Simulation summary

Within BEEF-vdW on rev-vdW-DF2 geometries, an ordered monolayer of the phosphonic acid C11H26NO3P (R-PO(OH)2 → RPO3H* + ½ H2, R = 11-aminoundecyl) on clean Cu(111) (3.64 molecules per square nanometre, with 1 in the computational cell) (remark: this kind of calculation missed its lab check; such changes were mostly too negative) is found to have a change in work function on coating of -1.76 eV.
Within r2SCAN+rVV10 on rescaled rev-vdW-DF2 geometries, O in place of one N atom in the top plane of the TiN(100) surface (remark: the same calculation in rev-vdW-DF2 missed its lab check on pure metals) is found to have a substitution energy (O taken from gaseous H2O minus H2, N returned to gaseous NH3 minus 3/2 H2) of -0.59 eV.
Within r2SCAN, a Ga atom (bonded to 4 O at 1.78 to 1.87 Å) in amorphous In-Ga-Zn oxide (In:Ga:Zn = 1:1:4) (defect-free, quenched sample 4) (remark: such values missed their lab check; a learned potential made the glass) is found to have a quadrupole coupling C_Q of ⁷¹Ga of -16.9 MHz and a field-gradient asymmetry η of 0.62.
Within LAK on r2SCAN geometries, an O atom (bonded to 1 Ga and 3 Zn; 3.90 Å from the defect) at an O vacancy (charge +2; the missing O was bonded to 1 Ga and 3 Zn; nearest metals Zn at 2.0 Å, Zn at 2.5 Å, Zn at 2.7 Å, Ga at 2.8 Å and Ga at 3.1 Å) in a-InGaZnO (In:Ga:Zn = 1:3:6) (remark: such values missed their lab check; a learned potential made the glass; includes a lasting rearrangement of the glass) is found to have a quadrupole coupling C_Q of ¹⁷O of -3.54 MHz.
An O atom (bonded to 1 Ga and 2 Zn; 2.66 Å from the defect) at an O vacancy holding two H (charge 0; as two H on metals; the missing O was bonded to 1 In and 3 Zn; nearest metals Zn at 1.9 Å, In at 2.0 Å, Zn at 2.1 Å, Zn at 2.9 Å and Zn at 3.1 Å) in low-density non-crystalline InGaZnO4 (mass density 4.75 g/cm³) was studied in HSE06 on r2SCAN geometries (remark: such values missed their lab check; a learned potential made the glass), where its quadrupole coupling C_Q of ¹⁷O equals 5.36 MHz.
the gas-phase reaction Rh(C5Me5)(CO)2 + NH3 → Rh(NH2)(CO)2 + C5Me5H was studied in transition-state theory on ωB97M-V//PBE0-D3(BJ) (remark: not checked against measurements; the saddle lies below the separated products; the barrier from the reactants' complex may be much higher), where its log10 of the rate per molecule in s⁻¹ under 100 Pa of the co-reactant (200 °C) equals -14.7, its log10 of the rate per molecule in s⁻¹ under 100 Pa of the co-reactant (300 °C) equals -11.8 and its log10 of the rate per molecule in s⁻¹ under 100 Pa of the co-reactant (400 °C) equals -9.8.
Within r2SCAN+rVV10, wurtzite Al0.75Sc0.25N with Hf on 6.25% of the cation sites and compensating vacancies on 2.08% of the cation sites ((0001) film at +2% biaxial strain, one quasi-random Al32Sc12Hf3N48 cell, single domain) (remark: functionals disagree widely) is found to have a clamped-ion piezoelectric constant e33 of -0.27 C/m² and an internal-strain part of the piezoelectric constant e33 of 3.60 C/m².
interstitial hydrogen near the interface of a pseudomorphic Si0.5Ge0.5 layer on Si(001) (0.0 Å into the Si from interface 1, bonded to 1 Ge + 1 Si at charge +1, bonded to 1 Si at charge -1) was studied in HSE06 (remark: one site in one model; a metastable level; this method missed its lab check), where its transition level above valence band of Si0.5Ge0.5 (+1/0) equals 0.46 eV, its transition level below conduction band of Si0.5Ge0.5 (+1/0) equals 0.28 eV, its transition level above valence band of Si (+1/0) equals 0.97 eV and its transition level below conduction band of Si (+1/0) equals 0.16 eV.
Within RPBE//rev-vdW-DF2, Co(CO)2(ads) on CoSi(100) with Co/Si termination (remark: the same calculation in rev-vdW-DF2 missed its lab check) is found to have a formation energy (against Co(s), CH4(g), H2O(g) and H2(g)) of 2.93 eV.
Within r2SCAN+rVV10, intact Ga–O bond near the amorphous HfO2/amorphous InGa3Zn2O8 interface (2.2 Å into the amorphous InGa3Zn2O8 from interface 1, total charge 0, reaction: Ga-O + NH3 → Ga-NH2 + H-O) (remark: one path at one site in one model; more than one step, with one saddle converged; not checked against measurements) is found to have an energy of the transition state relative to the neutral site alone and NH3 in the gas of 0.99 eV.
the gas-phase dissociative ionization e⁻ + 4-FC6H4NH2 → C6H6N⁺ (SMILES Nc1cc[c]cc1) + F + 2 e⁻ (parent molecule: 4-fluoroaniline) was studied in PBE0-D3(BJ)//ωB97X-D3(BJ), where its thermochemical threshold energy at 0 K equals 12.86 eV.
The initial uptake of Ge2H6 with no inhibitor on bare Si(100), with buckled dimers (p(2×2)) versus methylated amorphous SiO2 (a model of SiOCH), with 2.8 Si-CH3 and 1.4 OH per nm² (precursor at 10 Pa) was studied in transition-state theory on r2SCAN+rVV10 (no better than guessing on published processes) (remark: this method missed its lab check on sticking probabilities; first steps on ideal surfaces, not a film's selectivity; one patch of a glass that a learned potential made; the limits are for a further step that takes 1 s or no time; the slab may have a lower form; this approach missed its lab check on selectivity), where its lower limit of log10 of the uptake rate on bare Si over that on SiOCH (600 °C) equals 11.1 and its upper limit of log10 of the uptake rate on bare Si over that on SiOCH (600 °C) equals 12.4.
Si at the Σ5 (001) twist grain boundary in fcc Ir (one solute atom per 0.74 nm²) was studied in r2SCAN (remark: not checked against measurements), where its free-surface segregation energy from a substitutional site in bulk Ir (negative if bound) (solute at its most stable site on either fracture surface) equals -2.02 eV.
Vanadium substituting for B in cubic boron nitride (global-minimum configuration found for each charge state) was studied in r2SCAN (remark: not checked against measurements), where its transition level above valence band (0/-1) equals 4.93 eV, its pressure coefficient of the transition level's height above the valence band (0/-1) equals 8 meV/GPa and its pressure coefficient of the transition level's depth below the conduction band (0/-1) equals -5 meV/GPa.
Within HSE06 + a hydrogenic model with r2SCAN's band mass, interstitial P in bixbyite In2O3 [Ia-3] (remark: a lower state may be missing; the host's gap may be too narrow; this method missed its lab check) is found to have a transition level above valence band (+3/+2) of 2.38 eV, a transition level below conduction band (+3/+2) of 0.23 eV, a transition level above valence band (+2/+1) of 2.51 eV, a transition level below conduction band (+2/+1) of 0.10 eV, a transition level above valence band (+1/0) of 2.58 eV and a transition level below conduction band (+1/0) of 0.03 eV.
Within a mean-field microkinetic model on rev-vdW-DF2 (worse than guessing on published processes), thermal ALD of CoSi2 on its own Si-terminated (111) face with the Co(iPr2AMD)2 half-cycle followed by the SiH2Cl2 half-cycle (doses: 10 Pa for 2 s then 100 Pa for 10 s, with 5 s purges, iPr-amd: N,N'-diisopropylacetamidinate) (remark: this model missed its lab check; growth from the precursor alone may be false; the precursor already loosens a ligand as it lands; the model has no sink for the precursor's carbon, so any that stays limits growth; some by-products' volatility is assumed; saturation is unsure, as dense layers rebuild the surface; no growth of CoSi2, with solid C favoured; that may be false, as this functional puts deposition too far uphill) is found to have a net Co growth per cycle (100 °C) of 0.00 atoms/nm² and a net Si growth per cycle (100 °C) of 0.00 atoms/nm².
Ti at the Al Σ3 (112)[1-10] symmetric tilt GB (fcc) (areal solute density 1/0.78 nm⁻²) was studied in r2SCAN (remark: not checked against measurements; may depend on the cell's size), where its free-surface segregation energy from a substitutional site in bulk Al (negative if bound) (solute at its most stable site on either fracture surface) equals 0.21 eV.
CH3CH(CH3)NCHCNC(CH3)CH3* dissociation to CH3CH(CH3)NCHCNC(CH2)CH3* + H* at the (111) surface of nickel was studied in RPBE//rev-vdW-DF2 (remark: not checked against measurements), where its reaction energy (each species adsorbed separately) equals 0.59 eV.
ZrO2 + 6.25 at.% Gd (cation basis), orthorhombic Pbca, antipolar, with 1.56% of O sites empty to balance the dopant charge (ε_xx = ε_yy = +3% referred to the polar phase's (001) plane, this phase's own lowest-energy orientation, one SQS realization, Zr30Gd2O63) was studied in r2SCAN (remark: not checked against measurements), where its shortest edge of the pseudocubic cell equals 4.949 Å, its middle edge of the pseudocubic cell equals 5.252 Å and its longest edge of the pseudocubic cell equals 5.451 Å.
the gas-phase reaction CuCl(C2H4) → CuCl + C2H4 was studied in PBE0-D3(BJ) (remark: this method missed its lab check), where its bond dissociation enthalpy at 298 K equals 164.3 kJ/mol and its reaction entropy at 298 K and 1 bar equals 141 J/(mol K).
Within scalar-relativistic r2SCAN, an isolated pair of neutral Al and Br atoms (lowest electronic state found, positive if the Br end is positive) is found to have a dipole moment (1.8 Å apart) of 1.44 D and a dipole moment (2 Å apart) of 0.42 D.
The reaction SiHCl3(g) → SiCl3* + H* (dissociative adsorption) at two neighbouring rebonded atoms at a step's foot (bare Si and bare Si) on clean Si(001)-2×1 with rebonded SB steps (4.73 nm² cell) was studied in rev-vdW-DF2//r2SCAN+rVV10 (remark: not checked against measurements; a structure isn't fully relaxed; its electronic state is in doubt; the steps were kept buckled, though a level form with spins is lower in some methods), where its reaction energy (from the separated reactants to the product) equals -2.42 eV.
Within RPBE//PBE0-D3(BJ), the gas-phase reaction SiI3CH2CHCH2 → SiI2CH2CHCH2 + I (remark: not checked against measurements) is found to have a reaction enthalpy at 298 K of 244.5 kJ/mol.
Within r2SCAN+rVV10, layered hexagonal GaN co-doped with 8.33 cat% Zn and 8.33 cat% Zr, held flat (σ = 0, single SQS configuration, Ga40Zn4Zr4N48) is found to have a volume per cation site of 22.88 Å³ and a c/a ratio of 1.412.
An In atom (bonded to 5 O; 3.70 Å from the defect) at interstitial H (charge -1; as a hydroxyl; nearest metals Ga at 2.5 Å, Zn at 2.7 Å, In at 2.7 Å, Zn at 3.1 Å and In at 3.2 Å) in a-InGaZnO (In:Ga:Zn = 4:1:1) was studied in HSE06 on r2SCAN geometries (remark: such values missed their lab check, which had only other elements; a learned potential made the glass; it may ionize in a larger cell; metals trap two of the electrons, and in HSE06 such forms are almost never as stable as charge +1), where its quadrupole coupling C_Q of ¹¹⁵In equals 88 MHz.
Within r2SCAN, interstitial H at the coincidence interface of tetragonal MoSi2(110) with Ru(0001) (Γ = 1/1.24 atoms/nm², 7:19 interface supercell, twisted by 4.2°, Ru lattice strained 1.6% and 1.3%) (remark: not checked against measurements; an idealized interface, with no sites tried inside the Ru) is found to have a segregation energy from an interstitial site in bulk MoSi2 (negative if bound) (most stable site) of -1.05 eV.
Within LDA on r2SCAN+rVV10 geometries, an isolated slab with 6 metal-atom layers built from bulk antipolar Pbca HfO2 in the (100) orientation (surface cell repeated 1 by 2, nothing adsorbed, indexed using cell edges of 10.0, 5.2 and 5.0 Å) (remark: not checked against measurements) is found to have a surface energy (mean of both faces) of 2.19 J/m2, an energy relative to the bulk monoclinic (P21/c) phase of 627.1 meV per cation, an energy of the crystal that it was cut from relative to the bulk monoclinic (P21/c) phase of 28.9 meV per cation and a magnitude of the difference between its faces' vacuum levels of 0.03 eV.
Within r2SCAN+rVV10, (3-aminopropyl)triethoxysilane adsorbed on β-Si3N4(0001) with 6.0 NH2 and 6.0 NH per nm² (coverage 0.67 per nm², intact) (remark: not checked against measurements) is found to have an adsorption energy (negative if bound) of -1.00 eV.
Within harmonic transition-state theory on r2SCAN+rVV10//rev-vdW-DF2, BI3* dissociation to BI2* + I* on B/Mo(110) with 23.2 B atoms/nm² (slab area 1.12 × 10⁻¹⁴ cm² per cell) (remark: the same calculation in rev-vdW-DF2 missed its lab check on clean surfaces' barriers) is found to have a log10 of the backward rate constant in s⁻¹ (300 °C, per site at unit coverages) of 5.6 and a log10 of the reaction probability per collision from the gas (300 °C) of 0.0.
Within HSE06, B on Si's site in Si2N2O [Cmc21] (charge +1, spin 1, about C1 symmetry, nucleus: Si with 1 O at 1.60 Å and 3 N at 1.70 to 1.82 Å, 1.82 Å from the atom with the most spin) (remark: the isotropic part lacks core polarization) is found to have a principal ²⁹Si hyperfine value (smallest in size) of 13.2 MHz, a principal ²⁹Si hyperfine value (middle in size) of 13.3 MHz and a principal ²⁹Si hyperfine value (largest in size) of 13.9 MHz.
gaseous Ru(CNMe)⁻ (doublet, anion of: (methyl isocyanide)ruthenium) was studied in r2SCAN-D4//ωB97X-D3(BJ), where its electronic energy of the quartet relative to the doublet equals 0.53 eV.
Within r2SCAN + transition-state theory with r2SCAN vibrations, Al2Y [Fd-3m] (no deviation from stoichiometry) (remark: this method missed its lab check on diffusion in compounds; a lower path may exist) is found to have a Arrhenius activation energy at 300 °C of the net-transport (not tracer) diffusivity of whole formula units of 2.67 eV, a log10 of the net-transport (not tracer) diffusivity of whole formula units in cm²/s at 100 °C of -36.8, a log10 of the net-transport (not tracer) diffusivity of whole formula units in cm²/s at 300 °C of -24.1, a log10 of the net-transport (not tracer) diffusivity of whole formula units in cm²/s at 400 °C of -20.6, a prefactor of the net-transport (not tracer) diffusivity of whole formula units of 0.2 cm²/s and an activation volume of the net-transport (not tracer) diffusivity of whole formula units of 0.77 atomic volumes.